Task: estimate the DFT (r2SCAN) result for H interstitial near the interface of coherent Si₀.₅Ge₀.₅ on Si(001) (Si₀.₅Ge₀.₅ side of interface 1 at 7.4 Å, 1 Ge + 1 Si bonded (q = +1) and 1 Si bonded (q = -1)) (remark: one site in one model; the same calculation in HSE06 missed its lab check).
Answer: transition level above valence band of Si0.5Ge0.5 (+1/-1) 0.03 eV

Task: estimate the HISS result for a Ge dangling bond (backed by two Si and one Ge) near the interface of SiO2 on relaxed Si0.5Ge0.5(001) (0.9 Å into the Si0.5Ge0.5 from interface 1) (remark: one site in one model; the same calculation in HSE06 failed its lab check on Si and SiC).
Answer: transition level above valence band of Si0.5Ge0.5 (0/-1) 0.60 eV

Q: What does hybrid DFT (HSE06) give for interstitial hydrogen near the interface of a HfO₂/SiO₂ stack on Si₀.₅Ge₀.₅(001) strained to the Si lattice (6.7 Å into the Si0.5Ge0.5 from interface 1, the upper (001) face of Si0.5Ge0.5 against SiO2, bonded to 1 Ge + 1 Si at charge +1, bonded to 1 Si at charge -1) (remark: one site in one model; one charge is only metastable; this method missed its lab check)?
A: The transition level above valence band of Si0.5Ge0.5 (0/-1) is -0.02 eV, the transition level below conduction band of Si0.5Ge0.5 (0/-1) is 0.75 eV, the transition level above valence band of amorphous SiO2 (0/-1) is 4.49 eV, the transition level below conduction band of amorphous SiO2 (0/-1) is 2.98 eV, the transition level above valence band of amorphous HfO2 (0/-1) is 3.71 eV and the transition level below conduction band of amorphous HfO2 (0/-1) is 1.84 eV.